When C9H13N3OSSn (space group P2_1, no. 4) is calculated with r²SCAN+rVV10, the electron density of states mass is 8.7 m_e, the effective density of conduction states at 300 K is 6.4e+20 per cm³, the distance to the next conduction band is 0.00 eV, the hole mass is 5.7 m_e, the hole density of states mass is 7.2 m_e and the effective density of valence states at 300 K is 4.9e+20 per cm³.
When Na3PaGe2S6 (space group C2/m, no. 12) is calculated with r²SCAN, the electron density of states mass is 16 m_e, the effective density of conduction states at 300 K is 1.6e+21 per cm³, the distance to the next conduction band is 0.06 eV, the hole mass is 0.92 m_e, the hole density of states mass is 3.2 m_e and the effective density of valence states at 300 K is 1.4e+20 per cm³.
When La3BiS6 (space group Cmc2_1, no. 36) is calculated with r²SCAN+rVV10, the electron density of states mass is 1.8 m_e, the effective density of conduction states at 300 K is 6.1e+19 per cm³, the distance to the next conduction band is 0.43 eV, the hole mass is 3.3 m_e, the hole density of states mass is 5.4 m_e and the effective density of valence states at 300 K is 3.1e+20 per cm³.
When Tl3Cd2MnF9 (space group P-3m1, no. 164) is calculated with r²SCAN+U, the electron density of states mass is 1.3 m_e, the effective density of conduction states at 300 K is 3.6e+19 per cm³, the distance to the next conduction band of its spin is 0.43 eV, the hole mass is 2.8 m_e, the hole density of states mass is 4.3 m_e and the effective density of valence states at 300 K is 2.2e+20 per cm³.
We ran r²SCAN on copper(I) perrhenate (space group I4_1cd, no. 110) and found that its electron density of states mass is 6.9 m_e, its effective density of conduction states at 300 K is 4.5e+20 per cm³, its distance to the next conduction band is 0.00 eV, its hole mass is 14 m_e, its hole density of states mass is 14 m_e and its effective density of valence states at 300 K is 1.4e+21 per cm³.
We ran r²SCAN on M-type gadolinium tantalate (space group C2/c, no. 15) and found that its electron density of states mass is 3.2 m_e, its effective density of conduction states at 300 K is 1.5e+20 per cm³, its distance to the next conduction band of its spin is 0.04 eV, its hole mass is 2.3 m_e, its hole density of states mass is 2.8 m_e and its effective density of valence states at 300 K is 1.2e+20 per cm³.
When CsBaTmCl6 (space group P-31c, no. 163) is calculated with r²SCAN+rVV10, the electron density of states mass is 0.52 m_e, the effective density of conduction states at 300 K is 9.3e+18 per cm³, the distance to the next conduction band is 0.29 eV, the hole mass is 14 m_e, the hole density of states mass is 20 m_e and the effective density of valence states at 300 K is 2.3e+21 per cm³.
When Na2Fe2OSe2 (space group I4/mmm) is calculated with r²SCAN, the electron density of states mass is 3.3 m_e, the effective density of conduction states at 300 K is 1.5e+20 per cm³, the distance to the next conduction band of its spin is 0.50 eV, the hole mass is 5.5 m_e, the hole density of states mass is 7.4 m_e and the effective density of valence states at 300 K is 5.1e+20 per cm³.
We ran r²SCAN+rVV10 on K2Cd2OSe2 (space group C2/m, no. 12) and found that its electron density of states mass is 0.23 m_e, its effective density of conduction states at 300 K is 2.8e+18 per cm³, its distance to the next conduction band is 1.82 eV, its hole mass is 1.0 m_e, its hole density of states mass is 2.4 m_e and its effective density of valence states at 300 K is 9.2e+19 per cm³.
We ran r²SCAN+U on CeMo3(BO3)4 (space group R32, no. 155) and found that its electron density of states mass is 29 m_e, its effective density of conduction states at 300 K is 3.9e+21 per cm³, its distance to the next conduction band of its spin is 0.01 eV, its hole density of states mass is 27 m_e, its effective density of valence states at 300 K is 3.5e+21 per cm³ and its distance to the next valence band of its spin is 0.78 eV.
When AgCO2N6 (space group P2/c) is calculated with r²SCAN, the electron density of states mass is 9.6 m_e, the effective density of conduction states at 300 K is 7.5e+20 per cm³, the distance to the next conduction band is 0.00 eV, the hole mass is 2.5 m_e, the hole density of states mass is 2.3 m_e and the effective density of valence states at 300 K is 8.9e+19 per cm³.
When Na3SbO(PO4)2 (space group P2_12_12_1, no. 19) is calculated with r²SCAN, the electron density of states mass is 0.91 m_e, the effective density of conduction states at 300 K is 2.2e+19 per cm³, the distance to the next conduction band is 0.13 eV, the hole density of states mass is 26 m_e, the effective density of valence states at 300 K is 3.4e+21 per cm³ and the distance to the next valence band is 0.00 eV.
When LiGe2MoO6 (space group C2/c, no. 15) is calculated with r²SCAN+U, the electron density of states mass is 0.47 m_e, the effective density of conduction states at 300 K is 8.1e+18 per cm³, the distance to the next conduction band of its spin is 1.32 eV, the hole mass is 48 m_e, the hole density of states mass is 28 m_e and the effective density of valence states at 300 K is 3.7e+21 per cm³.
When double perovskite Cs2NaHoCl6 is calculated with r²SCAN+rVV10, the electron density of states mass is 3.4 m_e, the effective density of conduction states at 300 K is 1.6e+20 per cm³, the distance to the next conduction band is 0.00 eV, the hole mass is 2.4 m_e, the hole density of states mass is 8.8 m_e and the effective density of valence states at 300 K is 6.6e+20 per cm³.
We ran r²SCAN on Rb2Ag4S3 (space group C2/m, no. 12) and found that its electron density of states mass is 0.32 m_e, its effective density of conduction states at 300 K is 4.5e+18 per cm³, its distance to the next conduction band is 0.99 eV, its hole mass is 0.47 m_e, its hole density of states mass is 1.0 m_e and its effective density of valence states at 300 K is 2.5e+19 per cm³.
We ran r²SCAN on RbTlBe2F6 (space group Imma, no. 74) and found that its electron density of states mass is 3.1 m_e, its effective density of conduction states at 300 K is 1.3e+20 per cm³, its distance to the next conduction band is 0.92 eV, its hole mass is 1.7 m_e, its hole density of states mass is 1.8 m_e and its effective density of valence states at 300 K is 5.8e+19 per cm³.